GGA-PBEsol predicts that RbYO2 (space group R-3m) has an a-axis lattice constant of 3.462 angstrom and a unit cell dimension c of 19.34 angstrom. In the lab, it shows a = 3.48, c = 19.5 Å (α-NaFeO2 type).

HSE gives a selenium-for-sulfur substitution in orthorhombic Rb2Zn3S4 (space group #72) (substituted fraction x = 1/16) an a-axis lattice constant of 5.819 angstrom, a b-axis length of 11.19 angstrom, a unit cell dimension c of 13.70 angstrom, an average bond length at the dopant site (3 nearest neighbors) of 2.494 angstrom and a volume change per atom of 0.847 %.

r²SCAN gives a silver-for-gold substitution in orthorhombic Cs4AuH3 (space group #47) (substituted fraction x = 1/4) an a-axis lattice constant of 4.636 angstrom, a b-axis length of 6.811 angstrom, a unit cell dimension c of 9.553 angstrom, an average bond length at the dopant site (6 nearest neighbors) of 3.547 angstrom and a volume change per atom of 0.852 %.

r²SCAN predicts that a calcium-for-zinc substitution in rhombohedral InGaZnO4 (space group #160) (substituted fraction x = 1/4) has an a-axis lattice constant of 3.335 angstrom, a unit cell dimension c of 26.08 angstrom, an average bond length at the dopant site (4 nearest neighbors) of 2.184 angstrom and a volume change per atom of 2.736 %.

r²SCAN gives a calcium-for-yttrium substitution in tetragonal YAlO2S (space group #99) (dopant: Ca, 25%) an a-axis lattice constant of 3.644 angstrom, a unit cell dimension c of 5.555 angstrom, an average bond length at the dopant site (4 nearest neighbors) of 2.319 angstrom and a volume change per atom of 1.112 %.

r²SCAN predicts that monoclinic NbTi3O8 (space group #12) has an a-axis lattice constant of 9.320 angstrom, a b-axis length of 5.960 angstrom and a unit cell dimension c of 4.660 angstrom.

r²SCAN predicts that Zn substituting for Pt in WRhPtNi (space group I-4m2) (1 in 8) has an a-axis lattice constant of 3.790 angstrom, a unit cell dimension c of 7.599 angstrom, an average bond length at the dopant site (12 nearest neighbors) of 2.662 angstrom and a volume change per atom of -0.384 %.

r²SCAN predicts that trigonal CsKCd2Sb2 (space group #164) has an a-axis lattice constant of 4.851 angstrom, a unit cell dimension c of 11.08 angstrom, a theoretical density of 4.708 g cm⁻³, a mean nearest-neighbor separation of 3.172 angstrom and a shortest interatomic contact of 2.802 angstrom.

r²SCAN predicts that rhombohedral GaAl3BAs5 (space group #160) has an a-axis lattice constant of 3.902 angstrom and a unit cell dimension c of 47.97 angstrom.

r²SCAN predicts that N substituting for As (site 2 of 5) in In2Ga2BAs5 (space group Cm) (1 in 15) has an a-axis lattice constant of 13.05 angstrom, a b-axis length of 3.941 angstrom, a unit cell dimension c of 9.677 angstrom, a mean nearest-neighbor distance dNN of the dopant site of 1.483 angstrom and a volume change per atom of -3.976 %.

r²SCAN predicts that tetragonal TiNiAl5 (space group #123) has an a-axis lattice constant of 4.048 angstrom and a unit cell dimension c of 6.497 angstrom.

r²SCAN predicts that tetragonal Co5GeSi4 (space group #83) has an a-axis lattice constant of 6.416 angstrom, a unit cell dimension c of 2.614 angstrom, a theoretical density of 7.401 g cm⁻³, a mean nearest-neighbor separation of 2.355 angstrom and a shortest interatomic contact of 2.319 angstrom.